Within PET-OMAD-S (machine-learned potential), cubic Nb3S (space group Pm-3n, no. 223) is found to have a ΔHf of -0.24 eV atom⁻¹.